When the (11$\bar{2}$0) face of barium titanium hydride BaTiH$_4$ (R$\bar{3}$m, #166) (thickness t = 6.9 Å) is calculated with DFT (PBEsol), the density of states within about 0.2 eV of the Fermi level is 0.411 states/eV per atom.